First-principles data

amorphous In-Ga-O with In:Ga = 2:1, O atom (bonded to 3 In; to 3 In and 1 Ga without the defect; 3.66 Å from the defect) at interstitial H (charge -1; as H on metal; nearest metals In at 2.0 Å, In at 2.0 Å, Ga at 3.0 Å, Ga at 3.2 Å and In at 3.5 Å) / LAK on r²SCAN geometries (remark: such values missed their lab check; a learned potential made the glass; usually not the lowest form at this charge; includes a lasting rearrangement of the glass; the sign means little, as η is near 1) / quadrupole coupling C_Q of ¹⁷O 2.71 MHz
P-doped 2H-MoS2 (P63/mmc) with 1.56% of S sites substituted (5.8×10²⁰ cm⁻³), layered bulk, neutral dopants in a periodic supercell, undoped r2SCAN+rVV10 lattice parameters, without SOC / HSE06 on r²SCAN+rVV10 geometries (remark: not checked against measurements) / shift of the valence band edge on doping (aligned at the host's cores) 0.129 eV / spectral weight kept by the valence band edge 95 % / share of the valence band edge on P 2.7 % / shift of the conduction band edge on doping (aligned at the host's cores) 0.020 eV / spectral weight kept by the conduction band edge 98 % / share of the conduction band edge on P 0.2 %
amorphous In-Ga-Zn-O (In:Ga:Zn = 3:1:2), O atom (bonded to 1 In and 3 Zn; 3.51 Å from the defect) at interstitial H (charge +1; as a hydroxyl; nearest metals Zn at 2.4 Å, In at 2.5 Å, Zn at 2.7 Å, In at 2.8 Å and Ga at 2.8 Å) / HSE06 on r²SCAN geometries (remark: such values missed their lab check; a learned potential made the glass) / quadrupole coupling C_Q of ¹⁷O 2.61 MHz
wurtzite GaN in P63mc, Si on N's site, neutral, 1 unpaired electron / HSE06 (remark: from a small supercell, whose images affect the defect strongly) / on-site force constant of Si (softest direction) 13.9 eV/Å² / on-site force constant of Si (intermediate direction) 18.3 eV/Å² / on-site force constant of Si (stiffest direction) 22.3 eV/Å²
(110) surface of germanium with every outermost atom terminated by a single fluorine atom, etch step (*Ge)GeF3 + *Ge-F → *Ge + *Ge + GeF4(g) (GeF4 leaving, with a neighbour's F; once the site has reacted with 2 F2), 1.36 nm² surface cell / RPBE//r²SCAN+rVV10 (remark: not checked against measurements; may include the relief of strain in an etched pit; other bonds change too) / reaction energy (to the adsorbed products, before desorption) -0.06 eV
MoS2 in P63/mmc, 2H polytype, in shear on (0001) along [1-100], other stresses relaxed / r²SCAN+rVV10 / shear modulus (at small strain) 15.5 GPa
wurtzite aluminum nitride, substitutional tantalum on the aluminum site, net charge +1, 1 unpaired e⁻, 1E20 defects/cc, free-carrier scattering omitted / PBEsol (partly with r²SCAN force constants) + T-matrix and Boltzmann transport (remark: the same calculation in r2SCAN missed its lab check on dopants that give free carriers; the defect's scattering is probably a little low; leaves out scattering by the defect's spin or reorientation; from a small supercell, whose images affect the defect strongly; the force constants are rough; sensitive to a small gap between the defect's levels) / mean phonon-defect scattering rate from the force-constant change alone (2 THz) 1.2 ns⁻¹ / mean phonon-defect scattering rate from the force-constant change alone (3 THz) 8.2 ns⁻¹ / mean phonon-defect scattering rate from the force-constant change alone (4 THz) 50 ns⁻¹ / mean phonon-defect scattering rate from the force-constant change alone (6 THz) 140 ns⁻¹ / mean phonon-defect scattering rate from the force-constant change alone (8 THz) 81 ns⁻¹ / mean phonon-defect scattering rate from the force-constant change alone (12 THz) 67 ns⁻¹
hexagonal boron nitride, substitutional oxygen on the nitrogen site adjacent to substitutional silicon on the boron site, at the measured lattice, charge -1, spin 1/2, about C1 symmetry, nucleus: Si with 2 N at 1.76 to 1.78 Å, part of the defect and with the most spin / HSE06 (remark: this charge is never the stable one; the isotropic part lacks core polarization) / isotropic ²⁹Si hyperfine coupling a -216 MHz / axial ²⁹Si hyperfine coupling b (A∥ = a + 2b) -68.2 MHz
monoclinic ZrO2 in P21/c, La on Zr's site next to Sc on Zr's site, charge -1, spin 1/2, about C1 symmetry, nucleus: Zr with 7 O at 2.02 to 2.37 Å, 2.09 Å from the atom with the most spin / DD-PBE0 on HSE06 geometries (remark: this charge is never the stable one; the isotropic part lacks core polarization) / axial ⁹¹Zr hyperfine coupling b (A∥ = a + 2b) -0.64 MHz
Ti2AlC in P63/mmc, Ga on Ti's site / PBEsol on r²SCAN geometries (remark: not checked against measurements) / solution energy (against bulk Ga and bulk Ti) 2.93 eV
W2C in P-31m, Ga on C's site, the lowest of the inequivalent sites / optB86b-vdW on r²SCAN geometries (remark: not checked against measurements) / solution energy (against bulk Ga and diamond) 4.73 eV
alpha-Al2O3 in R-3c, Na on Al's site, net spin 3 μB at charge +1 and 2 μB at charge 0 / HISS (remark: the spin is unsure; this method missed its lab check) / transition level above valence band (+1/0) 1.25 eV / transition level below conduction band (+1/0) 8.20 eV